1. pristine Ru(0001), reaction Hf(NMe2)4 → C8H23HfN4* + H* (by C-H scission; Hf(NMe2)4 = tetrakis(dimethylamido)hafnium) at a full inhibitor layer of 3-hexyne (bound by hexyne → C6H9* + ½ H2; 3.2 per nm²), 1.57 nm² cell: optB88-vdW//r²SCAN+rVV10 (remark: not checked against measurements) apparent activation energy relative to the separated reactants 0.97 eV, activation energy Ea referenced to the adsorbed state 2.04 eV, change in transition-state energy due to the inhibitor (inhibited − uninhibited, most favorable site on each) 3.70 eV
2. CHC(C)O adsorbed on the Rh(211) surface precovered with 5.6 × 10^14 O atoms/cm², 1.07 nm² cell: RPBE//rev-vdW-DF2 (remark: the same calculation in rev-vdW-DF2 missed its lab check on clean surfaces; the search may have missed a lower arrangement of the layer) ΔE_form with CH4, H2O and H2 gases as the energy reference 5.51 eV, weakening of adsorption relative to the clean surface (positive if weaker) 0.90 eV
3. pristine W(110), Mo(CO)6 adsorbed on a full inhibitor layer of butyltrihydroxysilane (bound by Si(nBu)(OH)3 → SiC4H11O3* + ½ H2; 5.4 per nm²), less one molecule per cell,, 1.48 nm² cell: r²SCAN+rVV10 (remark: the reference layer relaxed to a lower form) shortest oxygen–hydrogen distance, from the molecule to an inhibitor 2.30 angstrom, h(Mo) of the precursor above the uppermost heavy atom of the unperturbed layer 1.8 angstrom, Bader net charge of the adsorbate -0.14 e
4. pristine Pt(111), reaction [C5H14NSi]* + HfCl4 → Cl* + [C5H14NSi]HfCl3* at a full inhibitor layer of (dimethylamino)trimethylsilane (bound by SiMe3(NMe2) → SiC5H14N* + ½ H2; 1.8 per nm²), 1.67 nm² cell, gas at 10 Pa: transition-state theory on r²SCAN+rVV10 (remark: not checked against measurements; from a constrained structure, not a true saddle; the top may be a constrained point on the way into the layer; with estimated vibrations) Arrhenius parameter Ea for the rate constant from the adsorbed state at 250 °C 0.30 eV, log10 of the attempt frequency for reaction from the adsorbed state in s⁻¹ at 250 °C 12.1, log10(k/s⁻¹) from the adsorbed state at 250 °C 9.2, log10 of the reverse rate constant in s⁻¹ at 250 °C 2.9, log10 of the one-way (forward) rate per site in s⁻¹ at 250 °C, with no reverse reaction 0.7
5. InF3(01-12) slab, top In atom (originally bonded to 6 F) carrying 2 hfac (the surface has 2 F fewer), 1.17 nm² cell: r²SCAN+rVV10 (remark: a state may be metastable; crowded by its periodic images) Bader partial charge on the indium atom 2.23 e, sum of the Bader charges of the ligands -1.40 e, outward relaxation of the In atom 0.20 angstrom, shortest indium–surface bond length 2.05 angstrom, remaining surface coordination of the In atom, ligands excluded 4
6. A-La2O3, Al incorporated on the La sublattice, net spin 0 μB at charge 0 and 1 μB at charge -1: HSE (remark: depends on the cell's size; such energies were too low in their lab check) vertical defect-to-conduction-band transition energy, initial charge -1 1.48 eV
7. nitrogen substituting for oxygen in amorphous InGaZnO4 with a low density of 5.24 g/cm³, at an O site originally bonded to Ga at 1.87 Å, In at 2.11 Å, In at 2.15 Å, Fermi level at the conduction band minimum, against ½N2 and ½O2: HSE (remark: a learned potential made the glass; not checked against measurements, and a related check on crystals missed; one site in one model) formation energy in charge state +1 5.62 eV, formation energy in charge state -1 3.27 eV
8. tetragonal (P42/nmc) ZrO2 with Mg on 3.12% of the cation sites and compensating vacancies on 1.56% of the O sites, clamped to the polar phase's (001) plane at -3% biaxial strain, in its own lowest orientation, one quasi-random Zr31MgO63 cell: DFT-LDA (remark: not checked against measurements) orientationally averaged ε∞ 5.51
9. antipolar Pbca Hf0.5Zr0.5O2 co-doped with 6.25% Y and 3.12% Ce on the cation sublattice and charge-compensated by 1.56% vacancies on the O sublattice, stress-free, one quasi-random Zr15Hf14Y2CeO63 cell: HSE06 on r²SCAN+rVV10 geometries (remark: not checked against measurements) energy of the highest filled state with respect to the polar Pca2_1 phase's, with the anions as the alignment reference -0.09 eV, CBM position referenced to the CBM of the polar Pca21 phase, using anion alignment -0.05 eV
10. Os2B3 (space group P63/mmc), r2SCAN structure: LAK + Boltzmann transport with a constant mean free path (remark: the same calculation in r2SCAN missed its lab check) ordinary low-field Hall coefficient RH for B ∥ a at 295 K (negative for electrons) 5.71 ×10⁻¹⁰ m³/C, 295 K low-field ordinary Hall coefficient (B along c, electrons negative, holes positive) -1.95 ×10⁻¹⁰ m³/C, direction-averaged initial slope dρ_H/dB of the ordinary Hall resistivity at 295 K (negative if electron-like) 3.16 ×10⁻¹⁰ m³/C
11. TiN (space group Fm-3m), (7 -1 1) surface, unreconstructed, vicinal to (100), lowest-energy edge termination in PBEsol at midway chemical potentials, whose least coordinated atom is N with 3 neighbours, with 0.5 more N atoms per period than the crystal and its terraces would have: RPBE on rescaled PBEsol geometries (remark: not checked against measurements) E_vac − EF 3.5 eV
12. β-Si3N4(0001), surface coverage 6.0 NH2 nm⁻² and 6.0 NH nm⁻², reaction N-H* + Si2H6 → N-SiH3* + SiH4 (first ligand exchange), 1.50 nm² cell: transition-state theory on rev-vdW-DF2//r²SCAN+rVV10 (remark: r2SCAN+rVV10 missed its lab check on barriers) lg(k/s⁻¹), adsorbed state → TS, at 300 °C 2.0, lg(k/s⁻¹), adsorbed state → TS, at 400 °C 3.6
13. splitting of surface-bound MoO(acac) into MoO* and acac* at Mo(110), acac: acetylacetonate: rev-vdW-DF2 (remark: this method missed its lab check; the barrier may be far too high, as the path may not begin at the reactant's lowest pose) ETS − EIS, with the adsorbed reactant as initial state 0.98 eV
14. polar orthorhombic (Pca2_1) Hf0.5Zr0.5O2, Al on 3.12% of cation sites, Y on 3.12% of cation sites, compensating O vacancies on 1.56% of O sites, stress-free, one quasi-random Hf15Zr15AlYO63 cell: GGA-PBEsol (remark: not checked against measurements) lattice parameter a 5.246 angstrom, unit-cell parameter b 5.043 angstrom, c-axis length 5.073 angstrom
15. the gas-phase reaction Ta(vinyl)Cl4 → TaHCl4 + C2H2: transition-state theory on r²SCAN-D4//PBE0-D3(BJ) (remark: not checked against measurements; the saddle lies below the separated products) log10 k_uni (s⁻¹) in the high-pressure limit at 200 °C -6.6, log10 k_uni (s⁻¹) in the high-pressure limit at 300 °C -3.1, log10 k_uni (s⁻¹) in the high-pressure limit at 400 °C -0.6
16. Sr/Mo co-substituted Pca2₁ ZrO2 (Sr on 3.12% of cation sites, Mo on 3.12% of cation sites), stress-free, one quasi-random Zr30SrMoO64 cell: r²SCAN+rVV10 average dynamical charge of Sr, Born (transverse) 2.66 e, average dynamical charge of Zr, Born (transverse) 5.39 e, average dynamical charge of Mo, Born (transverse) 6.43 e, average dynamical charge of O, Born (transverse) -2.67 e
17. amorphous MoO3 slab with a surface OH density of 4.1 per nm², modeling the native oxide on molybdenum, bis(cyclopentadienyl)dimethylhafnium adsorbed, 1.46 nm² cell: r²SCAN+rVV10 (remark: one patch of a glass that a learned potential made) adsorption-induced dipole moment per cell, positive if its positive end points away from the surface 0.48 e Å, zero-point energy correction to the adsorption energy 0.04 eV, harmonic-limit adsorption entropy at 250 °C, 1 bar -197 J/(mol K)
18. CH2CHCH2(ads) → CH2CHCH(ads) + H(ads) on CoSi(100) with mixed Co/Si termination: harmonic transition-state theory on RPBE//rev-vdW-DF2 (remark: the barrier may be too low, as DFT didn't follow the whole path) log10 of the forward rate coefficient in s⁻¹ at 200 °C 1.4, log10 of the forward rate coefficient in s⁻¹ at 300 °C 3.6, log10 of the forward rate coefficient in s⁻¹ at 400 °C 5.2, log10 of the reverse rate constant in s⁻¹ at 300 °C, per site at unit coverages 8.0
19. hydroxylated α-cristobalite SiO2(101) (single silanols, 4.9 OH/nm²), band of the O-H stretch of weakly hydrogen-bonded OH bonded to Si (the lower in wavenumber of 2 such; one mode per cell) at the reacting site before the step Hf-O-H* + HfCl4 → Hf-O-HfCl3* + HCl (earlier: HfCl4 binds at O-H and loses Cl as HCl, then H2O replaces the grafted group's Cl with OH, releasing HCl (three times)), 1.6 nm² cell: rev-vdW-DF2 average length of the stretching bonds 0.981 angstrom
20. gas-phase silyl group transfer between HfCl4 and Si2H6 producing Hf(SiH3)Cl3 and SiH3Cl: PW6B95-D3(BJ)//ωB97X-D3(BJ) (remark: not checked against measurements) enthalpy of reaction at 298 K 111.4 kJ mol⁻¹
21. fluorinated β-Ga2O3 (010) surface with an F coverage of 11.6 nm⁻², reaction Ga(OCH3)2* + F* → Ga vacancy + GaF(OCH3)2(g) at a top Ga atom (originally bonded to 3 F and 2 O), 1.37 nm² cell: rev-vdW-DF2//r²SCAN+rVV10 (remark: not checked against measurements; the surface is metastable, as it has a lower form) E_des of the etch product 4.74 eV
22. gaseous CuF, name: copper monofluoride: ωB97M-V//ωB97X-D3(BJ) (remark: not checked against measurements; the double hybrid and the other functionals disagree) adiabatic ionization energy 10.36 eV
23. substrate-free ZrO2 film with a thickness of 5 cation layers, cut parallel to the (111) plane of the polar Pca21 crystal, polar axis c, with 2 × (O replaced by 2 F) on each face per 46 Å² cell: PBEsol on r²SCAN+rVV10 geometries (remark: not checked against measurements) bulk energy difference ΔE, parent phase minus monoclinic (P21/c) phase 52.3 meV per cation
24. gaseous tris(tert-butoxo)bismuth (Bi(OtBu)3), C atom (bonded to O and 3 C; one of 3 alike), isolated molecule: HSE06 ΔSCF on r²SCAN+rVV10 geometries (remark: its lab check passed, but lacked some of these elements) C 1s core-electron binding energy (CEBE) relative to vacuum after calibration to a single measured line 291.71 eV, carbon 1s core-electron binding energy shift (ΔCEBE) from C bonded to 4 H in gaseous CH4 0.87 eV
25. α-AlF3(01-12) at its fivefold site, reaction Al(acac)* + 2 F* → Al vacancy + AlF2(acac)(g) at a top Al atom (originally bonded to 5 F), 1.92 nm² cell: rev-vdW-DF2//r²SCAN+rVV10 (remark: not checked against measurements) E_des of the etch product 4.74 eV
26. surface reaction CoH(PF2)(PF3)2_ads → CoH(PF3)2_ads + PF2_ads at the Al/Co-terminated (110) surface of CoAl: rev-vdW-DF2 (remark: the program warned about an electronic state) cobalt-phosphorus distance in the activated complex (bond being broken) 3.66 angstrom, TS imaginary mode frequency with a frozen slab (absolute value) 45 cm^-1, net Bader charge of the adsorbate at the transition state -1.24 e, ΔE_ZPE‡ for the forward reaction -0.03 eV
27. gas-phase DEA reaction PbOCl + e⁻ → PbO + Cl⁻: PBE0-D3(BJ)//ωB97X-D3(BJ) (remark: not checked against measurements) thermochemical threshold Eth(0 K) -1.40 eV
28. second transition state in the aqueous oxidation of the Si-H bond of Si(OSiH3)(SiH3)2-H (a cluster model of silicon's native oxide) by H2O2, 3 further explicit waters, etchant at 1 mol/L, multistep oxidation; at this point: H-O forms, Si-H breaks, O-O breaks and H transfer: B3LYP-D4/C-PCM Si–H distance to the leaving group 1.603 angstrom, magnitude of the imaginary vibrational frequency 567 cm^-1
29. dissociative electron attachment to gas-phase NO yielding O⁻ and N: r²SCAN-D4//ωB97X-D3(BJ) (remark: not checked against measurements) thermochemical threshold Eth(0 K) 4.97 eV
30. a-Al2O3 (7.2 OH/nm²), Mo(CO)6 adsorbed on a full inhibitor layer of methanethiol (bound by MeSH + OH* → CH3S* + H2O; 4.5 per nm²), 1.11 nm² cell: rev-vdW-DF2//r²SCAN+rVV10 (remark: not checked against measurements; includes a rearrangement of the surface; one patch of a glass that a learned potential made; the slab has a lower form) ΔE_ads for the molecularly adsorbed state (negative = stable) -0.54 eV
31. H-covered Ge(110), reaction SiCl4(g) + H* → SiCl3* + HCl(g) (exchange with a surface group; the two bonds swap partners) at a surface Ge atom, 1.36 nm² cell: RPBE//r²SCAN+rVV10 (remark: not checked against measurements) adsorption energy of the reactant before it reacts (negative values mean binding) 0.15 eV, E_rxn (separated products vs. separated reactants) 0.94 eV
32. hcp Co (space group No. 194), Cd substitutional: RPBE on-site magnetic moment of the solute -0.1 μ_B, ΔM_tot (defective minus pristine cell) -2.5 μ_B